Computed values

a VN(11-20) slab (P63/mmc) (4.1 Å thick) was studied in PET-MAD-S 1.6 (machine-learned potential), where its surface energy equals 3.16 J/m².
a HfTiO4(100) slab (C2/m) (5.0 Å thick) was studied in PET-MAD-S 1.6 (machine-learned potential), where its surface energy equals 1.22 J/m².